Computed values

At the r2SCAN meta-GGA level, Cl on O's site in a stack of amorphous HfO2 and amorphous SiO2 between TiN(001) electrodes with 1.7 more O per nm² (11.3 Å from the electrode's outer plane at interface 1 (with the amorphous HfO2) and 0.9 Å from the boundary between the oxides, in the amorphous HfO2, at a site bonded to 3 Hf, 8.6×10¹³ per cm²) (remark: one site in one model; includes a wider rearrangement of the stack; a lone defect's would differ; not checked against measurements) shows a defect formation energy, E$_{F}$ set by the metal electrode, μ from the total energies of the Cl$_{2}$ and O$_{2}$ molecules of 2.80 eV.
According to r2SCAN+rVV10, the clean RuAl(110) surface with an adsorbed Pd_6 cluster (most stable configuration found, no reaction with the surface) (remark: this method missed its lab check; the program warned about an electronic state; the slab's magnetism may be an artefact) has an average adatom–adatom binding energy per atom of the cluster, isolated-adatom reference (positive = attractive) of 0.17 eV, an E_(N−1) + E$_{1}$ − E$_{N}$ (adsorbed clusters and isolated adatom) of 0.22 eV, a per-atom atomization energy of the supported cluster, to free atoms and the bare surface of 4.47 eV, an E$_{frag}$ (4 + 2 atoms, fragments adsorbed) of 0.54 eV and an E$_{frag}$ (3 + 3 atoms, fragments adsorbed) of 0.54 eV.
According to r2SCAN+rVV10, rock-salt CaO with 8 Be for Ca in 16 formula units (one quasi-random cell, stress-free) (remark: not checked against measurements; the rock-salt cell is probably only metastable; the rock-salt cell is partly reconstructed) has a ΔE vs. 0.5 rocksalt CaO + 0.5 wurtzite BeO of 390.2 meV per formula unit.
At the HSE06 on r2SCAN geometries level, an In atom (bonded to 5 O; 2.57 Å from the defect) at interstitial H (charge +1; as a hydroxyl; nearest metals In at 2.5 Å, In at 2.5 Å, In at 2.6 Å, In at 2.7 Å and In at 3.5 Å) in amorphous indium-zinc oxide (1:2 In:Zn) (remark: such values missed their lab check, which had only other elements; a learned potential made the glass; includes a lasting rearrangement of the glass; the sign means little, as η is near 1) shows a ¹¹⁵In quadrupole coupling C_Q (eQV_zz/h) of -211 MHz.
According to transition-state theory on rev-vdW-DF2 with r2SCAN+rVV10's prefactor, a single indium adatom on the (111) surface of TiN with a full monolayer of oxygen where the next nitrogen layer would be (remark: the same calculation in r2SCAN+rVV10 missed its lab check on barriers; an idealized termination; only a scale, as the barrier is under 3 kT) has an adatom hop rate per path along the easy diffusion direction at 25 °C of 2.1e+11 s⁻¹, an adatom hop rate per path along the easy diffusion direction at 100 °C of 2.9e+11 s⁻¹, an adatom hop rate per path along the easy diffusion direction at 250 °C of 4.2e+11 s⁻¹ and an adatom hop rate per path along the easy diffusion direction at 400 °C of 5.2e+11 s⁻¹.
At the r2SCAN-D4/SMD//B3LYP-D4 level, the aqueous oxidation of the Si-Si bond of SiH(SiH3)2-SiH3 (a cluster model of silicon) by H2O2 (4 further explicit waters, etchant at 1 mol/L, multistep oxidation) (remark: this method missed its lab check; no saddle was found, so a constrained structure stands in for it) shows a G(TS1) − G(separated reactants) for Si–O formation at 25 °C of 91.4 kJ mol⁻¹.
According to harmonic transition-state theory on optB88-vdW//rev-vdW-DF2, OCFO* → CO$_{2}$* + F* on Ir(100) (remark: the same calculation in rev-vdW-DF2 missed its lab check on barriers; the saddle is mainly another motion than the bond's breaking) has a log10 of the forward rate coefficient in s⁻¹ at 200 °C of 3.6, a log10 of the forward rate coefficient in s⁻¹ at 300 °C of 5.3, a log10 of the forward rate coefficient in s⁻¹ at 400 °C of 6.5 and a log10(k$_{rev}$/s⁻¹) at 300 °C, per site at unit coverages of 6.8.
According to optB88-vdW//rev-vdW-DF2, atomic H adsorbed on Si-terminated tetragonal MoSi2(112) precovered with 7.3 O per nm² (1.24 nm² cell) (remark: the same calculation in rev-vdW-DF2 missed its lab check on clean surfaces; the surface itself rearranges; the layer rearranges into a lower form than its reference; may include a further rebuilding of the surface) has a formation energy referenced to gas-phase H$_{2}$ of 0.12 eV and a ΔΔE_ads vs. clean surface (positive = weaker binding) of 0.66 eV.
At the PBEsol ΔSCF on r2SCAN geometries level, C on P's site next to a vacancy of P in zinc-blende InP in F-43m (charge 0, atom: In with 1 C at 2.18 Å and 2 P at 2.55 to 2.56 Å, 2.2 Å from the defect) (remark: such values missed their lab check, which had only other elements; one k-point can split like atoms by about 0.3 eV) shows an In 3d core-level binding energy shift from the defect-free crystal of 0.22 eV.
At the GGA-PBEsol level, perovskite CaTiO3 with 1 Na for Ca and 1 Nb for Ti in 8 formula units (one quasi-random cell, stress-free) (remark: not checked against measurements; the perovskite cell's tilts and polarity may come from its cation order) shows a formation energy relative to 0.875 perovskite CaTiO$_{3}$ + 0.125 perovskite NaNbO$_{3}$ of 21.6 meV per formula unit.
At the r2SCAN meta-GGA level, a vanadium substitutional on Ge in argutite (germanium(IV) oxide) (spin state with total moment 1 μB for defect charge 0 and 2 μB for defect charge -1) (remark: such values missed their lab check) shows a 0 K emission peak width (FWHM) for capture of a VBM hole by the -1 charge state of 0.60 eV.
At the RPBE on rescaled rev-vdW-DF2 geometries level, inward S diffusion at the FM Ni(100) surface (1.8 sulfur atoms per square nanometre, from its most stable site on the surface to its most stable site 2.15 to 4.3 Å down) (remark: not checked against measurements; the saddle leads to a state with a displaced host atom) shows an E$_{a}$ (overall, without ZPE) of 4.00 eV.
According to HSE06 ΔSCF on r2SCAN+rVV10 geometries, a W atom (in F6W; bonded to 6 F, and to O of the surface) of reacted WF6 (split into F5W (on O and Zn) and F (on Zn)) on fluorinated wurtzite ZnO(10-10), with 11.9 F per nm² (coverage 0.75 per nm²) (remark: its lab check passed, but had no case like this; the surface is metastable, as it has a lower form; its calibration, in a metal, may not carry over; other products may be lower; less sure, as electrons probably drifted into a level that the hole pulls down; functionals disagree widely; less sure for a transition metal in a compound) has a W 4f7/2 binding energy (referenced to the vacuum level of the adsorbate-free surface, calibrated to one measured line) of 44.59 eV.
At the PW6B95-D3(BJ)//ωB97X-D3(BJ) level, the protonolysis reaction TiF$_{4}$(g) + HBr(g) → TiBrF$_{3}$(g) + HF(g) (remark: the same calculation in ωB97M-V missed its lab check on transition metals' reaction enthalpies) shows a H(products) − H(reactants) at 298 K of 26.7 kJ mol⁻¹.
At the r2SCAN+rVV10 level, a near-interface Si dangling bond backed by three Si, HfSiO$_{4}$ on Si(001) (0.6 Å into the Si from interface 1, the upper (001) face of Si against HfSiO4, total charge 0, reaction: Si• + H2S → Si-SH + H) (remark: one path at one site in one model; the released atom ends up bonded, not free; an end point may not be fully relaxed; not checked against measurements) shows a final-state energy relative to the isolated neutral dangling bond and gas-phase H$_{2}$S of 0.22 eV.
At the RPBE + transition-state theory with r2SCAN vibrations level, Ir vacancy in IrSi in Pnma (remark: the same calculation in r2SCAN missed its lab check on diffusion in compounds; the perfect crystal would probably distort at 0 K; a lower path may exist; the crystal distorts easily, so it may depend on the cell; an unusually small prefactor, for which the harmonic approximation is untested) shows a base-10 logarithm of the c-axis defect diffusivity in cm²/s at 300 °C of -27.8.
According to harmonic transition-state theory on r2SCAN+rVV10//rev-vdW-DF2, the reaction AlH3(N(CH3)3)* → AlH2(N(CH3)3)* + H* on Al/Cu-terminated θ-CuAl2(101) (remark: the same calculation in rev-vdW-DF2 missed its lab check on barriers; the path may not begin at the reactant's pose; it probably has a faster way to split) has a log10(k$_{rev}$/s⁻¹) at 300 °C, per site at unit coverages of 8.2 and a base-10 logarithm of the reactive sticking coefficient at 300 °C of 0.0.
At the ωB97X-D3(BJ) level, the exit-channel complex of the protolysis TaH$_{3}$I$_{2}$(g) + H$_{2}$(g) → TaH$_{4}$I(g) + HI(g) (multiplicity = 1) shows a Ta–I distance (bond broken in the reaction) of 2.78 Å, a MBO of the Ta–I bond that breaks in the reaction of 0.59, an interatomic distance for the H–H bond that undergoes cleavage of 2.94 Å, a Mayer bond order of the H-H bond cleaved in the reaction of 0.00, a d(Ta–H) for the bond formed by the reaction of 1.76 Å and a Mayer bond order of the Ta–H bond formed in the reaction of 0.96.
According to r2SCAN molecular dynamics, one impact of a neutral 25 eV Ar atom on α-quartz SiO2(0001) with 9.7 geminal silanols per nm² (incident along the normal, aimed at a point 0.1 Å from the highest Si atom, on a line that passes 1.36 Å from O at the top and 1.42 Å from O 0.2 Å below the top, slab at 0 K, depths below the host's highest atom, negative above it) (remark: the total energy wasn't well conserved; one trajectory, not a mean) has a ΔE$_{pot}$ at 279 fs of 8.28 eV.
At the ωB97M-V/SMD//B3LYP-D4 level, the first intermediate in the aqueous cleavage of the Si-P bond of Si(OH)3-PH2 (a cluster model of phosphorus-doped silicon) by F⁻ (3 further explicit waters, etchant at 1 mol/L, associative path; at this point: adduct) shows a bond order (Wiberg) of the Si–P linkage to the departing fragment of 0.83, a partial charge on the central Si from IAO population analysis of 1.66 e, an IAO charge on the leaving P of -0.27 e and a Wiberg bond order (WBO) of the new silicon–fluorine bond of 0.45.
According to binary-encounter-Bethe (BEB) theory on Hartree-Fock orbitals with an ωB97M-V threshold, gaseous ZnMe(O2CH) (name: (formato)(methyl)zinc) (remark: this method missed its lab check) has a peak value of the total electron ionisation cross-section Q$_{ion}$ of 9.76 Å².
According to r2SCAN meta-GGA, the (Ta$_{\mathrm{Zr}}$–Hf$_{\mathrm{Zr}}$) defect complex in m-zirconium(IV) oxide (charge state +1) has an average partial charge from Bader analysis of 2 oxygen atoms 3.1 Å away from the defect center of -1.31 e, a Bader charge on a single Zr atom at 3.2 Å from the defect centre of 2.67 e, a Bader charge on a single O atom at 3.2 Å from the defect centre of -1.30 e, a Bader charge on a single O atom at 3.7 Å from the defect centre of -1.32 e, a Bader charge on a single O atom at 3.9 Å from the defect centre of -1.35 e and a Bader charge on a single Zr atom at 4.4 Å from the defect centre of 2.67 e.
According to r2SCAN+rVV10, a substrate-free (0001) slab of 4 cation planes cut from hexagonal La$_{2}$O$_{3}$ (space group P-3m1) (indices based on a 3.9 × 3.9 × 6.1 Å unit cell, 2×2 supercell, coverage of 1 H$_{2}$O per 53 Å² on each side) (remark: the same calculation in HSE06 missed its lab check; it may have no barrier to the lower form; sensitive to the arrangement of H; only metastable; the k-mesh can miss a band edge) has an ionization energy (IE) from the bulk VBM to the mean vacuum level of the two faces of 5.07 eV.
At the r2SCAN molecular dynamics level, the arsenic recoil atom in InGaAs$_{2}$ (CuAu-type ordered zinc blende, 2 Ga + 2 In nearest neighbours, 144-atom supercell, 0 K, PKA along [1 -0.03 0.14], 47° from the nearest bond, impact parameter 1.8 Å to the Ga atom 4.5 Å ahead along the path) (remark: not checked against measurements) shows an E$_{stored}$ (relaxed defects, E$_{PKA}$ = 11.9 eV) of 5.54 eV.
At the level of a mean-field microkinetic model on r2SCAN+rVV10//rev-vdW-DF2 (worse than guessing on published processes), thermal ALD of NiSi on Ni/Si-terminated NiSi(010) (axes b < a < c) from Ni(Me-amd)2, then SiH3Cl (doses: 10 Pa for 2 s then 100 Pa for 10 s, with 5 s purges, Me-amd: N,N'-dimethylacetamidinate) (remark: this model missed its lab check; growth from the precursor alone may be false; the precursor already loosens a ligand as it lands; the model has no sink for the precursor's carbon, so any that stays limits growth; some by-products' volatility is assumed; saturation is unsure, as dense layers rebuild the surface; self-limited growth, off the film's composition, with solid Si3N4 favoured) shows a net areal density of Ni atoms added per cycle at 100 °C of 0.55 atoms/nm² and a net areal density of Si atoms added per cycle at 100 °C of 1.1 atoms/nm².
According to r2SCAN meta-GGA, t-Hf$_{0.5}$Zr$_{0.5}$O$_{2}$ (space group P42/nmc) with 6.25% La on cation sites, 1.56% compensating V_O and 1.56% uncompensated V_O, each per O site (zero external stress, random alloy modelled by one Hf$_{15}$Zr$_{15}$La$_{2}$O$_{62}$ SQS) (remark: not checked against measurements; the tetragonal cell is distorted, and is tetragonal only on average) has an intermediate pseudocubic lattice parameter of 5.123 Å and a largest pseudocubic lattice parameter of 5.220 Å.
According to r2SCAN with semicore states, an In atom (bonded to 5 O at 2.06 to 2.18 Å) in amorphous indium-gallium oxide (1:5 In:Ga) (quenched sample no. 3, free of defects) (remark: such values missed their lab check, which had only other elements; a learned potential made the glass) has a ¹¹⁵In quadrupole coupling C_Q (eQV_zz/h) of 284 MHz.
At the r2SCAN meta-GGA level, interstitial H in amorphous In-Si-O with an In/Si atomic ratio of 5/1 (charge state -1, H bonded to In (1.73 Å), closest O 2.37 Å away from H) (remark: a learned potential made the glass; this method's wavenumbers just missed their lab check) shows a harmonic ν$_{max}$ of H of 1755 cm-1 and a Bader charge of H of -0.38 e.
According to RPBE+D4, B at the coincidence interface of Ru(0001) with two sheets of graphene (solute density one per 0.82 nm², 13:16 coincidence cell, 13.9° rotation, graphene strained by -1% and -1%) (remark: not checked against measurements; an idealized interface, with no sites tried inside the graphene; its dispersion energy is unsure; its electronic state is unsure) has an impurity segregation energy at the preferred site with respect to an interstitial position in bulk Ru (negative = exothermic) of -0.34 eV.
According to LAK on r2SCAN geometries, an In atom (bonded to 5 O; 3.41 Å from the defect) at interstitial H (charge +1; as a hydroxyl; nearest metals Zn at 2.4 Å, In at 2.6 Å, In at 2.8 Å, In at 2.8 Å and In at 3.4 Å) in amorphous indium-zinc oxide (2:1 In:Zn) (remark: such values missed their lab check, which had only other elements; a learned potential made the glass; includes a lasting rearrangement of the glass) has a ¹¹⁵In quadrupole coupling C_Q (eQV_zz/h) of 126 MHz.
At the r2SCAN meta-GGA level, Cl on C's site next to P on Si's site in 4H-SiC in P63mc (4H polytype, charge 0, Cs symmetry, local vibrational mode: the highest of 3, mostly of atoms other than the defect's P, in a phonon gap) (remark: its lab check passed, but had no case like this) shows a ¹²C→¹³C isotope shift of the harmonic frequency for one C atom 1.81 Å from the defect's P of -17.5 cm-1.
According to HSE06 hybrid DFT, a Si dangling bond (backed by three Si, a centre of the Pb family) with added S near the interface of structural model 3 of the Si(001)/SiO$_{2}$ interface (0.9 angstroms inside the silicon from interface 1) (remark: one site in one model; the passivant also bonds to other atoms; its rebonding leaves an atom further out short of a bond) has a total spin magnetisation in charge state -1 of 0.00 μ_B, a nearest-neighbour distance of the S atom (S–Si), q = -1 of 2.109 Å and an IAO charge of the S atom, charge state -1 of -0.41 e.